DFT results

| Formula | Space group | Case | Method | Remark | Result |
|---|---|---|---|---|---|
| Y6SiGe5 | C2 | on the lattice of Zr6SiGe5 | GAM | - | density of states N(E) averaged over approximately EF ± 0.4 eV 0.610 states/eV per atom |
| Pd3PtCu4 | P4/mmm, #123 | P4/mmm site ordering, fraction of unlike pairs = 50% | r2SCAN | - | density of states N(E) averaged over approximately EF ± 0.4 eV 1.091 states/eV per atom; total energy with respect to the Im-3m-ordered phase 3.735 meV atom⁻¹ |
| Nb8AlCr3Mo4 | Pm-3m | on the lattice of Nb8Ta3AlMo4 | LDA | - | density of states N(E) averaged over approximately EF ± 0.4 eV 1.028 states/eV per atom |
| VAu | P4/mmm | - | TM | - | density of states N(E) averaged over approximately EF ± 0.4 eV 1.030 states/eV per atom; largest single-site spin moment (m_max) 1.450 μ_B |
| Ga8Si3GeO4 | C2, #5 | (100) in-plane biaxial strain of -3% | r2SCAN | - | density of states N(E) averaged over approximately EF ± 0.4 eV 0.055 states/eV per atom; strain-induced change in total energy 17.56 meV atom⁻¹; average in-plane normal stress (+ tensile, − compressive) -5.668 GPa |
| MoW5Ir4Ni2 | Cm, #8 | (001) in-plane biaxial strain of -2.4% | HSE06 | - | density of states N(E) averaged over approximately EF ± 0.4 eV 0.560 states/eV per atom |
| Bi9Se4S2 | P-1, #2 | - | r2SCAN | - | density of states N(E) averaged over approximately EF ± 0.4 eV 0.368 states/eV per atom |
| Cr3AlN2 | P6_3/mmc, #194 | with the lattice vectors of Ti3AlN2 | LDA | - | density of states N(E) averaged over approximately EF ± 0.4 eV 1.041 states/eV per atom; spin polarization near the Fermi level 38.45 %; largest single-site spin moment (m_max) 2.218 μ_B |
| PdPt3Si4 | Cm, #8 | - | HISS | - | density of states N(E) averaged over approximately EF ± 0.4 eV 0.193 states/eV per atom |
| Hf5Se9Te | P3m1 | -2% biaxial strain in the (0001) plane | HSE06+D3(BJ) | - | density of states N(E) averaged over approximately EF ± 0.4 eV 0.121 states/eV per atom |
| Ti2NbVO8 | P2/m | +0.5% biaxial strain in the (001) plane | PBEsol | - | density of states N(E) averaged over approximately EF ± 0.4 eV 0.360 states/eV per atom; spin polarization near the Fermi level 69.02 %; largest single-site spin moment (m_max) 1.516 μ_B; strain-induced change in total energy 0.371 meV atom⁻¹; average in-plane normal stress (+ tensile, − compressive) 1.402 GPa |
| Nb3VSe8 | P-6m2, #187 | - | r²SCAN+D3(BJ) | - | density of states N(E) averaged over approximately EF ± 0.4 eV 0.360 states/eV per atom; spin polarization near the Fermi level -26.34 %; G_Hill 26.81 GPa; Hill Young's modulus EH 66.83 GPa; elastic stiffness coefficient c11 146.7 GPa; elastic stiffness coefficient c12 47.10 GPa |
| Mn6C2O | P4_2/mnm, #136 | - | HSE06 | doubtful: the cell isn't fully relaxed | density of states N(E) averaged over approximately EF ± 0.4 eV 0.363 states/eV per atom; spin polarization near the Fermi level -18.82 %; largest single-site spin moment (m_max) 3.977 μ_B |
| MnNiSi | Cm, #8 | - | PBEsol | - | density of states N(E) averaged over approximately EF ± 0.4 eV 0.643 states/eV per atom; largest single-site spin moment (m_max) 1.976 μ_B |
| vanadium(IV) selenide (VSe2) | P-3m1, #164 | FM | r²SCAN+D3(BJ) | - | density of states N(E) averaged over approximately EF ± 0.4 eV 0.585 states/eV per atom; spin polarization near the Fermi level 77.99 %; largest single-site spin moment (m_max) 1.318 μ_B |
| ZrNbMo2Cr4C4 | I4mm, #107 | at a pressure of 5 GPa | HISS | - | density of states N(E) averaged over approximately EF ± 0.4 eV 0.417 states/eV per atom |